1. ZnIn₂S₂TeSe (P1, no. 1): PBEsol+U hole effective mass (harmonic mean over directions) 0.244 m0
2. ZrPd₂In₅ (I4/mmm, no. 139): PBEsol theoretical Eg 0.00 eV
3. Lu₂SbO₂ (I4/mmm, no. 139): r²SCAN N(E) within ~0.2 eV of EF 0.118 states/eV per atom
4. C₁₅H₁₀O₂ (P-1, no. 2), under an applied pressure of 4.5 GPa: GW (G0W0 from PBEsol) theoretical direct band gap 2.927 eV
5. TiVPb₂S₈ (P-3m1, no. 164): r²SCAN (remark: doubtful: it includes the strain energy of another functional's geometry) heat of formation -0.60 eV/atom
6. In2S3 (R-3c), -0.75% uniaxial strain along [0001]: GLLB-SC hole effective mass (harmonic mean over directions) 0.779 m0
7. CuGa₂AsSe₂ (I-4m2, no. 119): EV93 (remark: doubtful: the gap is so narrow that the bands may be inverted) hole effective mass (harmonic mean over directions) 0.148 m0
8. Au₃Ni₅ (I-4m2, no. 119), treated as non-magnetic: r2SCAN+rVV10 volume per atom 12.9 Å³/atom
9. Bi₃As₅Te₆ (Pm, no. 6), (001) biaxial strain, ε = +1%: r²SCAN volume per atom 30.6 Å³/atom
10. Sr₂CoGa₂O₆ (C2/m, no. 12): r²SCAN ρ 5.119 g/cm^3, average nearest-neighbor distance ⟨dNN⟩ 1.931 Å, cell parameter a 9.518 Å, b lattice parameter 5.822 Å, lattice parameter c 6.059 Å, β angle of the conventional unit cell 114.9 deg
11. V₂NiAs (P2₁/m, no. 11): r²SCAN ρ 7.424 g/cm^3, average nearest-neighbor distance ⟨dNN⟩ 2.367 Å, cell parameter a 5.067 Å, b lattice parameter 3.504 Å, lattice parameter c 6.225 Å, β angle of the conventional unit cell 107.6 deg
12. C₆H₁₄O₅ (C2, no. 5), under an applied pressure of 6 GPa: r2SCAN+rVV10 (remark: doubtful) average electron effective mass 2.66 m0
13. MgHgSi₂As₄ (Ama2, no. 40): PBEsol volume per atom 23.9 Å³/atom
14. Sn₂Te₃ (R-3m, no. 166), (0001) biaxial strain, ε = +2.4%: r2SCAN+rVV10 εzz (z normal to the (0001) plane) -3.385 %
15. Ca₄Te₃S (Pm-3m, no. 221): optB88-vdW theoretical direct band gap 1.752 eV
16. Ni₅Mn₃ (I4/mmm, no. 139): MEAM (force field) (remark: doubtful: it relaxed to a cell whose proportions differ from the given one's by over 8%) lowest Γ-point phonon frequency excluding acoustic modes (imaginary reported as negative) -82.12 cm⁻¹